Relaxed structures from a DFT study of Ag on Zn's site in ZnS (F-43m)

They can include metastable forms and reference structures, such as a clean host or a free molecule. Learned potentials proposed many of the starting structures, and made any amorphous part.

A periodic cell (AgS108Zn107, charge -1), relaxed in HSE06:
216
Lattice="0 16.1704 0 -16.1704 0 0 0 0 16.1704" pbc="T T T"
Zn -10.796 0 0
Zn -5.374 0 0
Ag -0.002 -0.001 0.001
Zn -13.468 2.702 0.021
Zn -8.085 2.693 0
Zn -10.769 5.402 -0.001
Zn -5.402 5.402 0.002
Zn 0 5.375 0
Zn -13.478 8.085 0
Zn -8.085 8.085 0
Zn -2.692 8.085 0
Zn -10.769 10.769 0.002
Zn -5.402 10.769 -0.001
Zn 0 10.796 0
Zn -8.085 13.478 0
Zn -2.702 13.468 0.021
S -9.435 1.348 1.347
S -14.823 6.736 1.347
S -1.347 9.435 1.347
S -6.735 14.823 1.347
S -14.734 1.437 1.436
S -4.041 1.352 1.351
S -6.741 4.045 1.35
S -1.351 4.041 1.351
S -12.101 4.07 1.351
S -9.426 6.745 1.352
S -4.044 6.741 1.35
S -12.126 9.43 1.35
S -6.745 9.426 1.352
S -14.819 12.13 1.351
S -9.429 12.126 1.35
S -4.07 12.101 1.351
S -1.437 14.733 1.437
S -12.129 14.819 1.352
Zn -13.468 0.021 2.702
Zn -8.085 0 2.693
Zn -16.15 2.702 2.702
Zn -10.784 2.697 2.697
Zn -5.385 2.691 2.691
Zn -13.473 5.387 2.697
Zn -8.085 5.39 2.697
Zn -2.691 5.386 2.691
Zn -10.781 8.086 2.697
Zn -5.389 8.085 2.697
Zn 0 8.085 2.693
Zn -13.48 10.785 2.691
Zn -8.085 10.781 2.697
Zn -2.697 10.784 2.697
Zn -10.785 13.48 2.691
Zn -5.387 13.474 2.697
Zn -0.021 13.468 2.703
Zn -2.702 16.15 2.703
S -6.741 1.35 4.045
S -1.351 1.352 4.041
S -9.43 4.047 4.046
S -4.044 4.044 4.044
S -12.124 6.741 4.046
S -6.738 6.738 4.045
S -1.35 6.741 4.045
S -14.82 9.43 4.045
S -9.432 9.433 4.045
S -4.046 9.43 4.046
S -12.126 12.127 4.044
S -6.74 12.125 4.046
S -14.819 14.82 4.041
S -9.429 14.821 4.045
S -12.101 1.351 4.07
S -14.82 4.07 4.07
S -1.351 12.101 4.07
S -4.07 14.82 4.07
Zn -10.769 -0.002 5.402
Zn -5.402 0.002 5.402
Zn 0 0 5.375
Zn -13.474 2.697 5.387
Zn -8.085 2.697 5.39
Zn -2.69 2.691 5.386
Zn -10.78 5.391 5.391
Zn -5.389 5.389 5.389
Zn -0.002 5.402 5.402
Zn -13.473 8.086 5.39
Zn -8.085 8.085 5.391
Zn -2.697 8.085 5.39
Zn -16.169 10.769 5.402
Zn -10.782 10.782 5.389
Zn -5.39 10.78 5.391
Zn -13.48 13.48 5.386
Zn -8.085 13.474 5.39
Zn -2.697 13.474 5.387
S -14.823 1.348 6.736
S -9.426 1.352 6.745
S -4.044 1.35 6.741
S -12.124 4.047 6.741
S -6.738 4.045 6.738
S -1.35 4.045 6.741
S -14.819 6.745 6.745
S -9.431 6.739 6.739
S -4.045 6.738 6.738
S -12.125 9.433 6.738
S -6.739 9.432 6.739
S -1.351 9.426 6.745
S -14.82 12.126 6.741
S -9.432 12.126 6.738
S -4.046 12.125 6.741
S -12.126 14.821 6.741
S -6.745 14.819 6.745
S -1.347 14.823 6.736
Zn -13.478 0 8.086
Zn -8.085 0 8.085
Zn -2.692 0 8.085
Zn -10.781 2.697 8.086
Zn -5.389 2.697 8.085
Zn 0 2.693 8.086
Zn -13.473 5.39 8.086
Zn -8.085 5.39 8.086
Zn -2.697 5.39 8.085
Zn -10.78 8.085 8.086
Zn -5.39 8.085 8.085
Zn 0 8.085 8.085
Zn -13.473 10.781 8.085
Zn -8.085 10.78 8.086
Zn -2.697 10.781 8.086
Zn -10.781 13.474 8.085
Zn -5.39 13.474 8.086
Zn 0 13.478 8.085
S -1.347 1.348 9.435
S -12.126 1.35 9.43
S -6.745 1.352 9.426
S -14.82 4.045 9.43
S -9.432 4.045 9.433
S -4.046 4.046 9.43
S -12.125 6.738 9.433
S -6.739 6.739 9.432
S -1.352 6.745 9.426
S -14.819 9.426 9.426
S -9.432 9.432 9.432
S -4.045 9.433 9.433
S -12.124 12.124 9.43
S -6.738 12.126 9.433
S -1.35 12.126 9.43
S -14.823 14.823 9.435
S -9.426 14.819 9.426
S -4.044 14.821 9.43
Zn -10.769 0.002 10.769
Zn -5.402 -0.002 10.769
Zn 0 0 10.796
Zn -13.48 2.691 10.785
Zn -8.085 2.697 10.781
Zn -2.697 2.697 10.784
Zn -16.169 5.402 10.769
Zn -10.782 5.389 10.782
Zn -5.39 5.39 10.78
Zn -13.473 8.085 10.781
Zn -8.085 8.085 10.78
Zn -2.697 8.085 10.781
Zn -10.78 10.78 10.78
Zn -5.389 10.782 10.782
Zn -0.002 10.769 10.769
Zn -13.474 13.474 10.784
Zn -8.085 13.474 10.781
Zn -2.691 13.48 10.785
S -14.819 1.352 12.129
S -9.429 1.35 12.126
S -4.07 1.351 12.101
S -12.126 4.044 12.127
S -6.74 4.046 12.124
S -1.35 4.07 12.101
S -14.82 6.741 12.126
S -9.432 6.738 12.125
S -4.046 6.741 12.124
S -12.124 9.43 12.124
S -6.738 9.433 12.125
S -1.35 9.43 12.126
S -14.82 12.101 12.101
S -9.43 12.125 12.124
S -4.044 12.127 12.127
S -12.101 14.82 12.101
S -6.741 14.821 12.126
S -1.351 14.819 12.129
Zn -8.085 0 13.478
Zn -2.702 0.021 13.469
Zn -10.785 2.691 13.48
Zn -5.386 2.697 13.474
Zn -0.02 2.702 13.469
Zn -13.48 5.386 13.48
Zn -8.085 5.39 13.474
Zn -2.697 5.387 13.474
Zn -10.781 8.085 13.474
Zn -5.39 8.085 13.474
Zn 0 8.085 13.478
Zn -13.474 10.784 13.474
Zn -8.085 10.781 13.474
Zn -2.691 10.785 13.48
Zn -16.15 13.469 13.469
Zn -10.784 13.474 13.474
Zn -5.385 13.48 13.48
Zn -13.468 16.15 13.469
S -1.436 1.437 14.733
S -14.733 14.734 14.734
S -6.735 1.348 14.823
S -12.129 1.352 14.819
S -14.819 4.041 14.819
S -9.429 4.045 14.821
S -4.07 4.07 14.82
S -12.126 6.741 14.821
S -6.745 6.745 14.819
S -1.347 6.736 14.823
S -14.823 9.435 14.823
S -9.426 9.426 14.819
S -4.044 9.43 14.821
S -12.101 12.101 14.82
S -6.741 12.126 14.821
S -1.351 12.13 14.819
S -9.435 14.823 14.823
S -4.041 14.819 14.819
Zn -2.702 2.702 16.15
Zn -13.468 13.469 16.15
